First-principles data

[r²SCAN] IrMgSc₂ (#225): dimensionless electron–phonon coupling λel-ph = 0.484, electronic MFP λe (T = 300 K) = 3.013 nm
[r²SCAN] PdRuSi (#216): dimensionless electron–phonon coupling λel-ph = 0.321, electronic MFP λe (T = 300 K) = 9.641 nm
[r²SCAN] La2RuCuZn4 (Amm2): dimensionless electron–phonon coupling λel-ph = 0.709, electronic MFP λe (T = 300 K) = 2.946 nm
[r²SCAN] N₄NbTi₂Zr (#25): dimensionless electron–phonon coupling λel-ph = 0.558, electronic MFP λe (T = 300 K) = 3.869 nm
[r²SCAN] CuNi₂Ru (#187), -2.25% uniaxial strain along [1-100], other dimensions held: dimensionless electron–phonon coupling λel-ph = 0.288, electronic MFP λe (T = 300 K) = 8.024 nm
[PBEsol] MgNi3B (Pm-3m): dimensionless electron–phonon coupling λel-ph = 0.691, electronic MFP λe (T = 300 K) = 2.790 nm
[PBEsol] ordered W₀.₅Mo₀.₅ (#65): dimensionless electron–phonon coupling λel-ph = 0.344, electronic MFP λe (T = 300 K) = 15.03 nm
[r²SCAN] WMo5 (C2/m): dimensionless electron–phonon coupling λel-ph = 0.385, electronic MFP λe (T = 300 K) = 13.43 nm
[PBEsol] AlRuSc₂ (#225): dimensionless electron–phonon coupling λel-ph = 0.325, electronic MFP λe (T = 300 K) = 6.356 nm
[PBEsol] Al₂GaN₂P (#156), -1.5% uniaxial strain along [11-20]: dimensionless electron–phonon coupling λel-ph = 0.298, electronic MFP λe (T = 300 K) = 13.85 nm
[PBEsol] Ge₂Si₂TiV (#5): dimensionless electron–phonon coupling λel-ph = 0.194, electronic MFP λe (T = 300 K) = 13.32 nm
[PBEsol] TiTaNbRh (F-43m), on the lattice of TiTaMoRh: dimensionless electron–phonon coupling λel-ph = 0.349, electronic MFP λe (T = 300 K) = 6.234 nm
[PBEsol] CuRu₄Ti₃ (#47), on the lattice of Ti3Ru4Al: dimensionless electron–phonon coupling λel-ph = 0.476, electronic MFP λe (T = 300 K) = 5.085 nm
[r²SCAN] RhSrZn (#74): dimensionless electron–phonon coupling λel-ph = 0.369, electronic MFP λe (T = 300 K) = 5.718 nm
[r²SCAN] AlIrMgRu (#216): dimensionless electron–phonon coupling λel-ph = 0.440, electronic MFP λe (T = 300 K) = 6.907 nm
[r²SCAN] AlCuW (#74): dimensionless electron–phonon coupling λel-ph = 0.242, electronic MFP λe (T = 300 K) = 8.994 nm
[r²SCAN] TaHfWMo (F-43m), on the lattice of TaNbWMo: dimensionless electron–phonon coupling λel-ph = 0.674, electronic MFP λe (T = 300 K) = 5.353 nm
[r²SCAN] Al₂Ir₂NiZnZr₃ (#38) (remark: doubtful): dimensionless electron–phonon coupling λel-ph = 0.467
[r²SCAN] HfMo₂P₄Ta (#25): dimensionless electron–phonon coupling λel-ph = 0.280, electronic MFP λe (T = 300 K) = 7.750 nm
[PBEsol] CuLaMgZn (#216), on the lattice of MgScCuZn: dimensionless electron–phonon coupling λel-ph = 0.297, electronic MFP λe (T = 300 K) = 9.917 nm
[r²SCAN] bcc Mo: dimensionless electron–phonon coupling λel-ph = 0.420, electronic MFP λe (T = 300 K) = 13.24 nm; vs observed: electron–phonon coupling constant = 0.41 (bcc, by McMillan's formula, Coulomb pseudopotential taken as 0.13)
[r²SCAN] AgAl₃PtRu (#38), on the lattice of RuPtCuAl3: dimensionless electron–phonon coupling λel-ph = 0.491, electronic MFP λe (T = 300 K) = 4.963 nm
[r²SCAN] Mg₂ScZn (#216): dimensionless electron–phonon coupling λel-ph = 0.265, electronic MFP λe (T = 300 K) = 10.47 nm
[r²SCAN] TaTiW (#74): dimensionless electron–phonon coupling λel-ph = 0.519, electronic MFP λe (T = 300 K) = 2.688 nm